Calculated properties

Crystal  Case  Method  Remark  Shortest Ir–Ir bond length [Å]  Longest Ir-Ir bond distance [Å]  Length of the Ir-N bond to the adsorbed species [Å]
bare Ir(111)  surface Ir atom (bonded to 9 Ir, and to N of the adsorbate; 0.2 Å above the adsorbate-free surface's top heavy atom; one of 2 alike) beside intact adsorbed Ta(NMe2)5, coverage 0.98 per nm²  r2SCAN+rVV10  partly dissociated, with a bond stretched by over 18%  2.71  2.83  2.18